DFT results

* Cu2HgGeTe2SSe (space group Cm): HSE06 (remark: doubtful) calculated E_gap 0.51 eV
* BaSc2S2Se2 (space group Cccm, no. 66): HSE06 calculated E_gap 3.33 eV
* TaRhNi4 (space group F-43m, no. 216): r2SCAN+rVV10 heat of formation -0.29 eV per atom
* Al3InP2AsSb (space group P1, no. 1): PBEsol (remark: doubtful) ε∞ (isotropic average) 10.57, polarization-averaged long-wavelength refractive index 3.251
* TaVN2 (space group Pmm2): r2SCAN calculated E_gap 0.00 eV
* YFeSi (space group P4/nmm, no. 129): r2SCAN electronic density of states near the Fermi level (within about 0.2 eV) 0.753 states/eV per atom
* Cd4S3Te (space group Cm): r2SCAN heat of formation -0.73 eV per atom
* 1T-tantalum diselenide: rVV10 electronic density of states near the Fermi level (within about 0.4 eV) 0.520 states/eV per atom
* TiGe3Te8 (space group P2, no. 3): HSE06 atomic volume 29.7 Å³/atom
* KPd2P2 (space group I4/mmm, no. 139): rVV10 electronic density of states near the Fermi level (within about 0.2 eV) 0.512 states/eV per atom
* Sn4RuP4 (space group P1): PBEsol polycrystalline shear wave velocity 2.961 km s⁻¹, θD from the mean sound velocity 351.2 K
* ErMnIr4 (space group F-43m): PET-OMat-S (machine-learned potential) (remark: not the ground state; without LO-TO splitting) highest Γ-point phonon frequency 246 1/cm
* AuC2N3 (space group Cmcm), -2.4% biaxial strain in the (001) plane: r2SCAN+rVV10 calculated direct gap Eg,dir 2.120 eV
* PtPdPb (space group C2/m): HSE06 atomic volume 18.2 Å³/atom
* Zr4AlC2Sb (space group P-6m2, no. 187): PBEsol electronic density of states near the Fermi level (within about 0.2 eV) 0.373 states/eV per atom, Hill-averaged shear modulus GH 82.09 GPa, Young's modulus E in the Hill approximation 205.3 GPa, elastic stiffness c11 230.5 GPa, elastic stiffness c12 88.40 GPa, elastic stiffness c13 88.82 GPa
* PbGe3C2 (space group P3m1), at 5 GPa: WC (remark: doubtful) electronic density of states near the Fermi level (within about 0.2 eV) 0.179 states/eV per atom
* ordered AlP0.8As0.2 (space group Imm2, no. 44), at 4 GPa: PBEsol lowest zone-center optical phonon frequency (negative if imaginary) 82.02 1/cm, lattice thermal conductivity (κxx + κyy + κzz)/3 at room temperature 35.25 W/(m K), directionally averaged lattice thermal conductivity at room temperature without isotope scattering 35.25 W/(m K)
* YTiRh2 (space group P4/mmm, no. 123): PET-OMat-S (machine-learned potential) elastic stiffness c44 38.68 GPa, Poisson's ratio (Hill) 0.345, aggregate compressional wave velocity VP 4.903 km s⁻¹, polycrystalline shear wave velocity 2.382 km s⁻¹, θD from the mean sound velocity 306.8 K
* Ag2LiSbTe4 (space group I-42m, no. 121): r2SCAN calculated E_gap 0.25 eV
* V6IrGa (space group Pm-3, no. 200): HSE06 calculated E_gap 0.00 eV
* Pb5SSe4 (space group I4/mmm): LDA (remark: doubtful: the gap is so narrow that the bands may be inverted) hole conductivity effective mass (directional harmonic mean) 0.113 m₀
* Fe5Rh (space group C2/m, no. 12): PBEsol+SOC electronic density of states near the Fermi level (within about 0.2 eV) 0.730 states/eV per atom, largest atomic spin magnetic moment 2.667 μ_B, maximum absolute site-resolved orbital moment m_orb 0.061 μ_B
* MgNiPtZn (space group F-43m, no. 216): SCAN calculated E_gap 0.00 eV
* Li7O2Cl3 (space group I4/mmm, no. 139), at 3 GPa: PBEsol lowest zone-center optical phonon frequency (negative if imaginary) 109.9 1/cm, ε∞ (isotropic average) 3.214, polarization-averaged long-wavelength refractive index 1.793, extraordinary minus ordinary refractive index -0.004
* FeRhSi2 (space group P4/mmm, no. 123): SCAN (remark: doubtful: it includes the strain energy of another functional's geometry) heat of formation -0.49 eV per atom
* Hf2Nb3Mo (space group Cmmm, no. 65): HSE06 atomic volume 18.9 Å³/atom
* Mg2Hg2S3Se (space group R3m), -3% biaxial strain in the (11-20) plane: HSE06 calculated E_gap 1.07 eV
* Si4Ge3C (space group P-43m, no. 215): PBEsol atomic volume 17.9 Å³/atom
* Be2Ge2P3Sb (space group C2): PET-OMat-S (machine-learned potential) lowest zone-center optical phonon frequency (negative if imaginary) 111.0 1/cm
* Ag2ZnBr4 (space group I-4, no. 82): PBEsol K0 16 GPa
* Zn3InGaS6 (space group R3m): PBEsol Hill-averaged shear modulus GH 26.45 GPa, Young's modulus E in the Hill approximation 70.49 GPa, elastic stiffness c11 116.3 GPa, elastic stiffness c12 54.47 GPa, elastic stiffness c13 49.16 GPa, elastic stiffness c33 96.69 GPa
* TiSnS2Se2 (space group Pm, no. 6): HISS (remark: doubtful) calculated E_gap 0.25 eV